DFT results

With r2SCAN meta-GGA, we obtain for the recoil ejection of SiH from the surface of (100) silicon substrate, originally bare with buckled dimers in a p(2×2) pattern, that has taken up 3.4 × 10¹⁴ H atoms cm⁻² (COM kick to SiH along the outward normal, 3 Si-Si bonds to slab, group's Si at depth 1.39 Å from topmost atom, A$_{cell}$ = 1.18 nm², T = 0 K) (remark: Bader's method divides the host's own bonds unreliably) a net Bader charge of the kicked silicon atom prior to recoil of 0.71 e and an average Bader charge on the bonded Si neighbours prior to recoil of 0.19 e.